Calculated properties

- WTi₄ (C2/m), same cell size and shape as WMo₄: OFR2 average DOS within approximately ±0.2 eV of the Fermi level 1.332 states/eV per atom
- Ge₅C (P3m1): DFT (PBEsol) average DOS within approximately ±0.2 eV of the Fermi level 0.102 states/eV per atom, polarization-averaged intraband plasma energy 1.594 eV, in-plane Drude plasma frequency 1.884 eV, c-axis Drude plasma frequency 0.727 eV, direction-averaged resistivity scaling figure of merit (ρ0λ) 104.0 10⁻¹⁶ Ω m², ρ0λ within the basal plane 77.15 10⁻¹⁶ Ω m²